DFT results

monoclinic Co2Ge3PdPtSi (Pm, no. 6)
functional: PBE
volumetric mass density: 9.488 g/cc
average nearest-neighbor distance: 2.381 Å
unit-cell edge length a: 5.408 Å
lattice parameter b: 3.527 Å
unit-cell edge length c: 6.106 Å
interaxial angle β in the conventional cell: 90.62 °

(11-20) L11 PdPt surface (R-3m, no. 166), slab thickness = 5.6 Å
functional: LDA
remark: doubtful: it includes the strain energy of another functional's geometry
γ_surf: 2.6 J/m²

Sc3InAlN5 (Imm2), (010) surface, 4.5 Å film
functional: revTPSS
E_vac − E_CBM: 2.7 eV

ordered Sb2Te1.75S1.25, ultrathin sheet
functional: PBE+D3
remark: doubtful
m_h* (harmonic average over directions): 1.036 m₀